First-principles data

Ba-Rh-Pd-Au compound Ba6RhPdAu [No. 163] by r2SCAN => electrons per atom (filled shells, Ba 5p) 6.0, band centre from the Fermi level (filled shells, Ba 5p) -14.17 eV, electrons per atom (filled shells, Rh 4d) 9.1, band centre from the Fermi level (filled shells, Rh 4d) -1.73 eV, electrons per atom (filled shells, Pd 4d) 9.7, band centre from the Fermi level (filled shells, Pd 4d) -2.82 eV
Ba2HfTiSe6 [R-3m] by r2SCAN+rVV10 => electrons per atom (filled shells, Ba 5p) 6.0, band centre from the Fermi level (filled shells, Ba 5p) -13.47 eV, electrons per atom (filled shells, Hf 5d) 2.9, electrons per atom (filled shells, Ti 3d) 2.7, band centre from the Fermi level (filled shells, Ti 3d) -3.09 eV, electrons per atom (filled shells, Se 4p) 4.8
Mg2CdSe3 [Cc] by r2SCAN+rVV10 => electrons per atom (filled shells, Cd 4d) 10, band centre from the valence band top (filled shells, Cd 4d) -7.37 eV, electrons per atom (filled shells, Se 4p) 5.3, band centre from the valence band top (filled shells, Se 4p) -1.55 eV
Nd-Pt-Sn compound NdPtSn [No. 62] by r2SCAN => electrons per atom (filled shells, Sn 5p) 2.9, band centre from the Fermi level (filled shells, Sn 5p) -2.83 eV
SrGa2B2O7 [No. 63] by r2SCAN => electrons per atom (filled shells, O 2p) 5.0, band centre from the valence band top (filled shells, O 2p) -2.26 eV
thallium scandium indium oxide (Tl2ScInO6) [No. 146] by r2SCAN => electrons per atom (filled shells, In 5s) 0.5, band centre from the valence band top (filled shells, In 5s) -4.40 eV, electrons per atom (filled shells, In 5p) 0.7, band centre from the valence band top (filled shells, In 5p) -2.91 eV, electrons per atom (filled shells, O 2p) 4.9, band centre from the valence band top (filled shells, O 2p) -1.71 eV
vanadium molybdenum silicide (V5Mo5Si6) [No. 38] by r2SCAN => electrons per atom (filled shells, V 3d) 4.0, band centre from the Fermi level (filled shells, V 3d) -2.19 eV, electrons per atom (filled shells, Mo 4d) 5.4, band centre from the Fermi level (filled shells, Mo 4d) -2.60 eV, electrons per atom (filled shells, Si 3p) 2.9, band centre from the Fermi level (filled shells, Si 3p) -4.06 eV
NiCo(TeO3)2 [C2] by r2SCAN+U => electrons per atom (filled shells, Ni 3d) 8.2, band centre from the valence band top (filled shells, Ni 3d) -2.87 eV, electrons per atom (filled shells, Co 3d) 7.2, band centre from the valence band top (filled shells, Co 3d) -2.71 eV, electrons per atom (filled shells, Te 5s) 1.4, band centre from the valence band top (filled shells, Te 5s) -8.71 eV
Sr-Ag-Al compound SrAg3Al2 [No. 63] by r2SCAN => electrons per atom (filled shells, Ag 4d) 9.8, band centre from the Fermi level (filled shells, Ag 4d) -5.44 eV, electrons per atom (filled shells, Al 3p) 2.8, band centre from the Fermi level (filled shells, Al 3p) -2.99 eV
rhodium silicide (Rh12Si5) [No. 87] by r2SCAN => electrons per atom (filled shells, Rh 4d) 8.3, band centre from the Fermi level (filled shells, Rh 4d) -2.81 eV, electrons per atom (filled shells, Si 3p) 2.6, band centre from the Fermi level (filled shells, Si 3p) -4.53 eV
Zr2Pt2SnGe [Pm] by r2SCAN => electrons per atom (filled shells, Zr 4d) 2.9, band centre from the valence band top (filled shells, Zr 4d) -2.29 eV, electrons per atom (filled shells, Pt 5d) 8.8, band centre from the valence band top (filled shells, Pt 5d) -3.91 eV, electrons per atom (filled shells, Sn 5s) 1.4, band centre from the valence band top (filled shells, Sn 5s) -7.66 eV
Sr-La-Rh compound SrLa3Rh8 [No. 160] by r2SCAN => electrons per atom (filled shells, La 5d) 2.2, band centre from the Fermi level (filled shells, La 5d) -2.47 eV, electrons per atom (filled shells, La 4f) 0.2, band centre from the Fermi level (filled shells, La 4f) -1.67 eV, electrons per atom (filled shells, Rh 4d) 8.3, band centre from the Fermi level (filled shells, Rh 4d) -2.17 eV
Ba5CaAu3 [P2/m] by r2SCAN => electrons per atom (filled shells, Ba 5p) 6.0, band centre from the Fermi level (filled shells, Ba 5p) -14.60 eV, electrons per atom (filled shells, Au 5d) 9.8, band centre from the Fermi level (filled shells, Au 5d) -4.89 eV
RbGePo3 [No. 2] by r2SCAN+rVV10 => electrons per atom (filled shells, Rb 4p) 6.0, band centre from the valence band top (filled shells, Rb 4p) -11.62 eV, electrons per atom (filled shells, Ge 4s) 1.5, band centre from the valence band top (filled shells, Ge 4s) -8.65 eV, electrons per atom (filled shells, Ge 4p) 2.5, band centre from the valence band top (filled shells, Ge 4p) -3.89 eV
Cu-Zn-Ga compound Cu5Zn7Ga [No. 44] by r2SCAN => electrons per atom (filled shells, Ga 4p) 3.0, band centre from the Fermi level (filled shells, Ga 4p) -3.66 eV
K2Pt(CN)4Cl2 [No. 14] by r2SCAN => electrons per atom (filled shells, N 2p) 3.6, band centre from the valence band top (filled shells, N 2p) -1.97 eV, electrons per atom (filled shells, Cl 3p) 5.4, band centre from the valence band top (filled shells, Cl 3p) -1.16 eV
pyrite-type RhO2 by r2SCAN => electrons per atom (filled shells, Rh 4d) 7.0, band centre from the Fermi level (filled shells, Rh 4d) -3.41 eV, electrons per atom (filled shells, O 2p) 4.8, band centre from the Fermi level (filled shells, O 2p) -4.54 eV
C13H16N4O3 [No. 2] by r2SCAN+rVV10 => electrons per atom (filled shells, C 2p) 2.6, band centre from the valence band top (filled shells, C 2p) -5.28 eV, electrons per atom (filled shells, H 1s) 0.6, band centre from the valence band top (filled shells, H 1s) -5.60 eV, electrons per atom (filled shells, O 2p) 4.3, band centre from the valence band top (filled shells, O 2p) -4.81 eV
La-Rh-Pt compound La3Rh7Pt2 [No. 166] by r2SCAN => electrons per atom (filled shells, Pt 5d) 8.9, band centre from the Fermi level (filled shells, Pt 5d) -3.27 eV
AgZn [I41/amd] by r2SCAN => electrons per atom (filled shells, Ag 4d) 9.9, band centre from the Fermi level (filled shells, Ag 4d) -5.33 eV, electrons per atom (filled shells, Zn 3d) 10, band centre from the Fermi level (filled shells, Zn 3d) -7.75 eV
bismuth magnesium rhodium oxide (BiMg2RhO6) [No. 146] by r2SCAN => electrons per atom (filled shells, Bi 6s) 1.2, band centre from the valence band top (filled shells, Bi 6s) -9.59 eV, electrons per atom (filled shells, Bi 6p) 1.2, band centre from the valence band top (filled shells, Bi 6p) -5.27 eV, electrons per atom (filled shells, Rh 4d) 7.1, band centre from the valence band top (filled shells, Rh 4d) -2.47 eV
Zr-Rh-Ir-Pt compound ZrRhIrPt [No. 47] by r2SCAN => electrons per atom (filled shells, Zr 4d) 3.0, band centre from the Fermi level (filled shells, Zr 4d) -3.28 eV, electrons per atom (filled shells, Rh 4d) 8.2, band centre from the Fermi level (filled shells, Rh 4d) -2.73 eV, electrons per atom (filled shells, Ir 5d) 7.9, band centre from the Fermi level (filled shells, Ir 5d) -2.89 eV
AmTiSiO5 [Cc] by r2SCAN+U => electrons per atom (filled shells, Am 6d) 1.0, band centre from the valence band top (filled shells, Am 6d) -5.59 eV, electrons per atom (filled shells, Am 5f) 6.4, band centre from the valence band top (filled shells, Am 5f) -0.59 eV, electrons per atom (filled shells, Ti 3d) 2.0, band centre from the valence band top (filled shells, Ti 3d) -4.02 eV
lanthanum nickel gallium silicide (La2Ni4GaSi) [No. 164] by r2SCAN => electrons per atom (filled shells, Ga 4s) 1.2, band centre from the Fermi level (filled shells, Ga 4s) -7.25 eV, electrons per atom (filled shells, Ga 4p) 2.5, band centre from the Fermi level (filled shells, Ga 4p) -2.91 eV, electrons per atom (filled shells, Si 3p) 3.1, band centre from the Fermi level (filled shells, Si 3p) -3.42 eV